NiAlCr4S8 (F-43m)
functional: DFT-r2SCAN
shear modulus μ: 49.1 GPa
tensile modulus: 126 GPa
ν: 0.28
mass density: 3.78 g/cm^3
bulk modulus of elasticity: 95.1 GPa
universal anisotropy index A^U: 0.02

Y4As3S (I4/mmm)
functional: DFT-r2SCAN
bulk modulus B: 86 GPa

C6H14CuN8O10 (P-1)
functional: r²SCAN+rVV10
V/N: 9.0 A^3/atom

olivine LiFeAsO4 (Pnma)
functional: r²SCAN+U
V/N: 11.2 A^3/atom

Ca3MgBr8 (R-3m)
functional: r²SCAN+rVV10
energy above hull (E_hull): 13 meV per atom
E_coh: 3.83 eV atom⁻¹
mass density: 3.51 g/cm^3

Zr2PtAuAl2 (P-6m2)
functional: DFT-r2SCAN
ρ × λ (worst axis): 22.6 ×10⁻¹⁶ Ω m²
degree of spin polarization of the current: -19 %

NiP4O11 (P21/c)
functional: r²SCAN+U
calculated bandgap: 5.06 eV

Tl2Cu2PuS4 (C2/m)
functional: DFT-r2SCAN
maximum spin moment within an atomic sphere: 4.20 Bohr magnetons